Calculated properties

With r²SCAN+U, we obtain for Ti6O11 (Imm2) a ρ of 3.74 g/cm3 and a ΔE vs. competing phases of 85 meV per atom.

Calculations on Li2Co5O8 (C2/m) with r²SCAN+U yield a volume of 8.9 Å^3/atom.

Calculations on Ni6Be3Si2 (R-3m) with r²SCAN yield a ρ of 6.81 g/cm3, a ΔE vs. competing phases of 28 meV per atom, an E_coh of 4.90 eV per atom and a Fermi-level density of states of 0.54 per eV per atom.

With r²SCAN, we obtain for Cs2TiCl4 (Cmcm) a calculated minimum direct band gap of 0.87 eV.

With r²SCAN+U, we obtain for TiCl2F (Immm) a largest local moment of 0.67 Bohr magnetons, a magnetization of 0.00 T and an energetic preference for ferromagnetism over the lowest-lying alternative ordering of -8 meV per magnetic atom.

With r²SCAN+U, we obtain for Na2Ni3O6 (Cm) a net magnetic moment μ of 0.00 μB/atom.

With PET-MAD, anharmonic (SCPH), on a structure that the potential relaxed and DFT didn't, we obtain for Pb2La2O7 (Fd-3m) (temperature: 300) a static ω_min in the supercell (SCPH, ML potential, T = 300 K) of 60 cm^-1, a lowest static phonon frequency among unit-cell-doubling modes at room temperature from SCPH using a machine-learning interatomic potential of 60 cm^-1, a lattice anharmonicity σ for thermal plus zero-point displacements at room temperature by SCPH with a machine-learning force field of 0.23, a vibrational free energy at room temperature from SCPH with a machine-learned potential of 15.8 meV per atom, a SCPH stabilisation temperature with a machine-learned force field of 0.0 K and a degree of anharmonicity σ at room temperature from SCPH with a machine-learning interatomic potential, neglecting zero-point vibrations of 0.21.

With r²SCAN, we obtain for NiCrSe2 (P-3m1) an E_form of -0.53 eV per atom.

With r²SCAN+U, we obtain for NiTcF6 (R-3) an energy difference ΔE = E(AFM) − E(FM) with both states in the same structure of -27.3 meV per magnetic atom, a change in the magnetic energy difference (antiparallel minus parallel) per 1% volume increase of 1.68 meV per magnetic atom, a moment magnitude with parallel spin alignment relative to that with antiparallel alignment of 1.02, a relative volume excess of the ferromagnetic state over the antiparallel spin state of 1.65 %, an absolute value of the change in E(↑↓) − E(↑↑) for a volume expansion of 1% of 1.68 meV per magnetic atom and a magnitude of the volume change needed to make the two magnetic orders degenerate of 15.1 %.

Calculations on CsTaS3 (P63mc) with r²SCAN+rVV10 yield a volume of 27.5 Å^3/atom.

Calculations on CsCuCl3 (P21/c) with r²SCAN+rVV10 yield a largest local moment of 0.58 Bohr magnetons, a magnetization of 0.00 T and an energetic preference for ferromagnetism over the lowest-lying alternative ordering of -2 meV per magnetic atom. Experimentally, CsCuCl3 (phase not stated) has an ordered moment of 0.58 μB (for Cu, 4.2 K, neutron diffraction).

Calculations on SrNiMnO4 (P21/m) with r²SCAN yield a largest local moment of 2.56 Bohr magnetons, a magnetization of 0.14 T and an energetic preference for ferromagnetism over the lowest-lying alternative ordering of -33 meV per magnetic atom.

Calculations on Pb2CrOsO6 (Fm-3m) with r²SCAN yield a ρ of 10.29 g/cm3, a ΔE vs. competing phases of 55 meV per atom and an E_coh of 4.92 eV per atom.

Calculations on HgCd2 (P-3m1) (spin-restricted) with r²SCAN yield a calculated band gap of 0.00 eV.

With r²SCAN, we obtain for LaPt3Si (P4mm) a net magnetic moment μ of 0.00 μB/atom.

Calculations on RbLi4NbO5 (P-1) with r²SCAN yield a volume of 11.1 Å^3/atom.

With r²SCAN, we obtain for NaLaW2O8 (I4/m) a ρ of 6.58 g/cm3, a ΔE vs. competing phases of 64 meV per atom and an E_coh of 6.32 eV per atom.

Calculations on Li2Mn2Tl13O3 (C2/m) with r²SCAN yield a volume of 22.8 Å^3/atom.

With r²SCAN+U, we obtain for ZnW2O4 (Fd-3m) an E_form of -1.60 eV per atom.

With GGA-PBEsol, we obtain for Na3AgO2 (Ibam) a thermal pressure coefficient at room temperature (PBEsol) of 3.69 MPa/K.

With r²SCAN+rVV10, we obtain for Ge2W5As2Te10 (P-6m2) an E_form of -0.06 eV per atom.

Calculations on CdI2-type MgI2 with r²SCAN+rVV10 yield an E_form of -1.22 eV per atom. In experiments on it, the formation enthalpy is -86 kcal/mol (298 K).

With r²SCAN, we obtain for CaPt3GeB (P6/mmm) (spin-restricted) a ρ of 12.10 g/cm3, an E_coh of 5.55 eV per atom and a Fermi-level density of states of 0.49 per eV per atom.

Calculations on GdNiB4 (Cmmm) with r²SCAN yield an E_form of -0.52 eV per atom.